Q: What does DD-PBE0 on HSE06 geometries give for the Bi–vacancy pair (E center) in α-germanium (at the measured lattice, charge -2, spin 1/2, about Cs symmetry, nucleus: Ge with 3 Ge at 2.44 to 2.45 Å and 1 Bi at 2.73 Å, 4.62 Å from the atom with the most spin, mean of 2 alike) (remark: probably depends on the cell's size; sensitive to the k-mesh; the isotropic part lacks core polarization)?
A: The isotropic ⁷³Ge hyperfine coupling a is -1.89 MHz and the axial ⁷³Ge hyperfine coupling b (A∥ = a + 2b) is -1.20 MHz.